Computed values

reaction [Mn(H2O)6]²⁺ + C2H3O2⁻ ⇌ [Mn(C2H3O2)(H2O)4]⁺ + 2 H2O in aqueous solution, ligand, in any protonation state: acetate by r²SCAN-D4/SMD//B3LYP-D4 with no outer waters (remark: the same calculation in ωB97M-V/SMD missed its lab check; the method's mean absolute error on like measurements is 8.8 log units) -> decadic logarithm of the complexation constant at 25 °C 6.9
aqueous-phase ligand exchange [Co(H2O)6]²⁺ + C4H4O4²⁻ → [Co(C4H4O4)(H2O)5] + H2O, ligand, in any protonation state: succinate by r²SCAN-D4/SMD//B3LYP-D4 with no outer waters (remark: the same calculation in ωB97M-V/SMD missed its lab check; the method's mean absolute error on like measurements is 8.8 log units) -> decadic logarithm of the complexation constant at 25 °C 14.4
formation of the neutral complex [Sn(C2O4)(H2O)2] from [Sn(H2O)5]²⁺ and C2O4²⁻ with release of 3 H2O in aqueous solution, ligand, in any protonation state: oxalate by LC-ωPBE-D3(BJ)/SMD//B3LYP-D4 with no outer waters (remark: the same calculation in ωB97M-V/SMD missed its lab check; the method's mean absolute error on like measurements is 8.8 log units) -> decadic logarithm of the complexation constant at 25 °C 22.5
[Ir(NH3)(H2O)5]³⁺ + NH3 ⇌ [Ir(NH3)2(H2O)4]³⁺ + H2O in water by r²SCAN-D4/SMD//B3LYP-D4 with 12 explicit outer waters (remark: the same calculation in ωB97M-V/SMD missed its lab check; the method's mean absolute error on like measurements is 1.9 log units) -> decadic logarithm of the complexation constant at 25 °C 10.4
the aqueous equilibrium [Zn(H2O)6]²⁺ + Cl⁻ ⇌ [ZnCl(H2O)5]⁺ + H2O by r²SCAN-D4/SMD//B3LYP-D4 with 12 explicit outer waters (remark: the same calculation in ωB97M-V/SMD missed its lab check; the method's mean absolute error on like measurements is 1.9 log units) -> decadic logarithm of the complexation constant at 25 °C 0.5
formation of the neutral complex [Ba(C4H4O6)(H2O)7] from [Ba(H2O)9]²⁺ and C4H4O6²⁻ with release of 2 H2O in aqueous solution, ligand, in any protonation state: L-tartrate by r²SCAN-D4/SMD//B3LYP-D4 with 12 explicit outer waters (remark: the same calculation in ωB97M-V/SMD missed its lab check; the method's mean absolute error on like measurements is 1.9 log units) -> decadic logarithm of the complexation constant at 25 °C 3.8
aqueous complexation equilibrium Cu(NH2OH)(H2O)3⁺ + NH2OH = Cu(NH2OH)2⁺ + 3 H2O, ligand, in any protonation state: hydroxylamine by r²SCAN-D4/SMD//B3LYP-D4 with 12 explicit outer waters (remark: the same calculation in ωB97M-V/SMD missed its lab check; the method's mean absolute error on like measurements is 1.9 log units) -> decadic logarithm of the complexation constant at 25 °C 4.0
formation of the neutral complex [Cu(SO3)(H2O)3] from [Cu(H2O)6]²⁺ and SO3²⁻ with release of 3 H2O in aqueous solution, ligand, in any protonation state: sulfite by LC-ωPBE-D3(BJ)/SMD//B3LYP-D4 with no outer waters (remark: the same calculation in ωB97M-V/SMD missed its lab check; the method's mean absolute error on like measurements is 8.8 log units) -> decadic logarithm of the complexation constant at 25 °C 22.9
formation of [Ru(C7H4O3)(H2O)4]⁺ from [Ru(H2O)6]³⁺ and C7H4O3²⁻ in aqueous solution with release of 2 H2O, ligand, in any protonation state: salicylate by ωB97M-V/C-PCM//B3LYP-D4 with no outer waters (remark: the same calculation in ωB97M-V/SMD missed its lab check) -> decadic logarithm of the complexation constant at 25 °C 55.2
formation of [Ga(C3H2O4)(H2O)4]⁺ from [Ga(H2O)6]³⁺ and C3H2O4²⁻ in aqueous solution with release of 2 H2O, ligand, in any protonation state: malonate by PBE0-D3(BJ)/SMD//B3LYP-D4 with 12 explicit outer waters (remark: the same calculation in ωB97M-V/SMD missed its lab check; the method's mean absolute error on like measurements is 2.2 log units) -> decadic logarithm of the complexation constant at 25 °C 12.6
the aqueous equilibrium [Cu(H2O)4]⁺ + NO3⁻ ⇌ [Cu(NO3)(H2O)3] + H2O, ligand, in any protonation state: nitrate by PBE0-D3(BJ)/SMD//B3LYP-D4 with no outer waters (remark: the same calculation in ωB97M-V/SMD missed its lab check; the method's mean absolute error on like measurements is 8.8 log units) -> decadic logarithm of the complexation constant at 25 °C 1.0
reaction [Sn(H2O)5]²⁺ + CH2N5⁻ ⇌ [Sn(CH3N5)(OH)(H2O)2]⁺ + 2 H2O in aqueous solution, ligand, in any protonation state: 5-aminotetrazolate by ωB97M-V/SMD//B3LYP-D4 with 12 explicit outer waters plus a DLPNO-CCSD(T) correction found without them (remark: the same calculation in ωB97M-V/SMD missed its lab check; the method's mean absolute error on like measurements is 2.3 log units) -> decadic logarithm of the complexation constant at 25 °C 1.7
the aqueous equilibrium [Cu(C3H4N2)(H2O)3]⁺ + C3H4N2 ⇌ [Cu(C3H4N2)2]⁺ + 3 H2O, ligand, in any protonation state: pyrazole by ωB97M-V/C-PCM//B3LYP-D4 with no outer waters (remark: the same calculation in ωB97M-V/SMD missed its lab check) -> decadic logarithm of the complexation constant at 25 °C 4.4
reaction [Cu(H2O)4]⁺ + C2H3N ⇌ [Cu(C2H3N)(H2O)3]⁺ + H2O in aqueous solution, ligand, in any protonation state: acetonitrile by r²SCAN-D4/SMD//B3LYP-D4 with 12 explicit outer waters (remark: the same calculation in ωB97M-V/SMD missed its lab check; the method's mean absolute error on like measurements is 1.9 log units) -> decadic logarithm of the complexation constant at 25 °C 8.1
the aqueous equilibrium [Fe(H2O)6]³⁺ + C2H8N2 ⇌ [Fe(C2H9N2)(OH)(H2O)4]³⁺ + H2O, ligand, in any protonation state: ethylenediamine by PBE0-D3(BJ)/SMD//B3LYP-D4 with no outer waters (remark: the same calculation in ωB97M-V/SMD missed its lab check; the method's mean absolute error on like measurements is 8.8 log units) -> decadic logarithm of the complexation constant at 25 °C 20.8
formation of the neutral complex [Cu(CO3)(H2O)4] from [Cu(H2O)6]²⁺ and CO3²⁻ with release of 2 H2O in aqueous solution, ligand, in any protonation state: carbonate by ωB97M-V/SMD//B3LYP-D4 with no outer waters (remark: this method missed its lab check; the method's mean absolute error on like measurements is 8.1 log units) -> decadic logarithm of the complexation constant at 25 °C 22.4, ΔrG° at 25 °C -127.6 kJ/mol
the aqueous equilibrium [Ru(H2O)6]³⁺ + CH3O3S⁻ ⇌ [Ru(CH3O3S)(H2O)5]²⁺ + H2O, ligand, in any protonation state: methanesulfonate by PBE0-D3(BJ)/SMD//B3LYP-D4 with 12 explicit outer waters (remark: the same calculation in ωB97M-V/SMD missed its lab check; the method's mean absolute error on like measurements is 2.2 log units) -> decadic logarithm of the complexation constant at 25 °C 0.6
the aqueous equilibrium [Sn(H2O)5]²⁺ + C2H3N3 ⇌ [Sn(C2H3N3)(H2O)3]²⁺ + 2 H2O, ligand, in any protonation state: 1,2,4-triazole by DLPNO-CCSD(T)/CBS//B3LYP-D4 plus ωB97M-V/SMD solvation with no outer waters (remark: the same calculation in ωB97M-V/SMD missed its lab check; the method's mean absolute error on like measurements is 9.5 log units) -> decadic logarithm of the complexation constant at 25 °C 2.5
the aqueous equilibrium [Ce(H2O)8]³⁺ + C6H5O7³⁻ ⇌ [Ce(C6H5O7)(H2O)6] + 2 H2O, ligand, in any protonation state: citrate by PBE0-D3(BJ)/SMD//B3LYP-D4 with no outer waters (remark: the same calculation in ωB97M-V/SMD missed its lab check; the method's mean absolute error on like measurements is 8.8 log units) -> decadic logarithm of the complexation constant at 25 °C 20.1
the aqueous equilibrium [Ga(H2O)6]³⁺ + H2PO4⁻ ⇌ [Ga(H2PO4)(H2O)5]²⁺ + H2O, ligand, in any protonation state: phosphate by LC-ωPBE-D3(BJ)/SMD//B3LYP-D4 with no outer waters (remark: the same calculation in ωB97M-V/SMD missed its lab check; the method's mean absolute error on like measurements is 8.8 log units) -> decadic logarithm of the complexation constant at 25 °C 11.6
the aqueous equilibrium [Al(H2O)6]³⁺ + C7H5O2⁻ ⇌ [Al(C7H5O2)(H2O)5]²⁺ + H2O, ligand, in any protonation state: benzoate by ωB97M-V/SMD//B3LYP-D4 with 12 explicit outer waters (remark: this method missed its lab check; the method's mean absolute error on like measurements is 1.8 log units) -> decadic logarithm of the complexation constant at 25 °C 3.7, ΔrG° at 25 °C -21.0 kJ/mol
[Ru(NH3)4(H2O)2]³⁺ + NH3 ⇌ [Ru(NH3)5(H2O)]³⁺ + H2O in water by ωB97M-V/C-PCM//B3LYP-D4 with no outer waters (remark: the same calculation in ωB97M-V/SMD missed its lab check) -> decadic logarithm of the complexation constant at 25 °C 9.2
formation of [GaCl3(H2O)] from [GaCl2(H2O)4]⁺ and Cl⁻ in aqueous solution with release of 3 H2O by PBE0-D3(BJ)/SMD//B3LYP-D4 with no outer waters (remark: the same calculation in ωB97M-V/SMD missed its lab check; the method's mean absolute error on like measurements is 8.8 log units) -> decadic logarithm of the complexation constant at 25 °C 12.6
[In(H2O)6]³⁺ + H2PO4⁻ ⇌ [In(H2PO4)(H2O)5]²⁺ + H2O in water, ligand, in any protonation state: phosphate by ωB97M-V/SMD//B3LYP-D4 with 12 explicit outer waters plus a DLPNO-CCSD(T) correction found without them (remark: the same calculation in ωB97M-V/SMD missed its lab check; the method's mean absolute error on like measurements is 2.3 log units) -> decadic logarithm of the complexation constant at 25 °C 2.5
formation of the neutral complex [Cu(C3H2O4)(H2O)3] from [Cu(H2O)6]²⁺ and C3H2O4²⁻ with release of 3 H2O in aqueous solution, ligand, in any protonation state: malonate by ωB97M-V/SMD//B3LYP-D4 with no outer waters (remark: this method missed its lab check; the method's mean absolute error on like measurements is 8.1 log units) -> decadic logarithm of the complexation constant at 25 °C 18.6, ΔrG° at 25 °C -106.1 kJ/mol
reaction [Cu(C2H4NO2)(H2O)] + C2H4NO2⁻ ⇌ [Cu(C2H4NO2)2]⁻ + H2O in aqueous solution, ligand, in any protonation state: glycinate by DLPNO-CCSD(T)/CBS//B3LYP-D4 plus ωB97M-V/SMD solvation with no outer waters (remark: the same calculation in ωB97M-V/SMD missed its lab check; the method's mean absolute error on like measurements is 9.5 log units) -> decadic logarithm of the complexation constant at 25 °C 7.4
aqueous-phase ligand exchange [Cu(H2O)6]²⁺ + H2P2O7²⁻ → [Cu(H2P2O7)(H2O)5] + H2O, ligand, in any protonation state: pyrophosphate by LC-ωPBE-D3(BJ)/SMD//B3LYP-D4 with no outer waters (remark: the same calculation in ωB97M-V/SMD missed its lab check; the method's mean absolute error on like measurements is 8.8 log units) -> decadic logarithm of the complexation constant at 25 °C 12.9
aqueous-phase ligand exchange [Cu(H2O)6]²⁺ + C4H4O5²⁻ → [Cu(C4H4O5)(H2O)5] + H2O, ligand, in any protonation state: L-malate by r²SCAN-D4/SMD//B3LYP-D4 with no outer waters (remark: the same calculation in ωB97M-V/SMD missed its lab check; the method's mean absolute error on like measurements is 8.8 log units) -> decadic logarithm of the complexation constant at 25 °C 16.0
[Co(H2O)6]³⁺ + C2H3N3 ⇌ [Co(C2H3N3)(H2O)5]³⁺ + H2O in water, ligand, in any protonation state: 1,2,4-triazole by PBE0-D3(BJ)/SMD//B3LYP-D4 with 12 explicit outer waters (remark: the same calculation in ωB97M-V/SMD missed its lab check; the method's mean absolute error on like measurements is 2.2 log units) -> decadic logarithm of the complexation constant at 25 °C 6.4
aqueous complexation equilibrium Cu(H2O)4⁺ + C6H5N3 = Cu(C6H5N3)(H2O)2⁺ + 2 H2O, ligand, in any protonation state: benzotriazole by DLPNO-CCSD(T)/CBS//B3LYP-D4 plus ωB97M-V/SMD solvation with no outer waters (remark: the same calculation in ωB97M-V/SMD missed its lab check; the method's mean absolute error on like measurements is 9.5 log units) -> decadic logarithm of the complexation constant at 25 °C 7.6
the aqueous equilibrium [Zn(H2O)6]²⁺ + SO4²⁻ ⇌ [Zn(SO4)(H2O)5] + H2O, ligand, in any protonation state: sulfate by r²SCAN-D4/SMD//B3LYP-D4 with no outer waters (remark: the same calculation in ωB97M-V/SMD missed its lab check; the method's mean absolute error on like measurements is 8.8 log units) -> decadic logarithm of the complexation constant at 25 °C 10.8
the aqueous equilibrium [Ni(C2H8N2)(H2O)4]²⁺ + C2H8N2 ⇌ [Ni(C2H8N2)2(H2O)2]²⁺ + 2 H2O, ligand, in any protonation state: ethylenediamine by ωB97M-V/C-PCM//B3LYP-D4 with no outer waters (remark: the same calculation in ωB97M-V/SMD missed its lab check) -> decadic logarithm of the complexation constant at 25 °C 14.2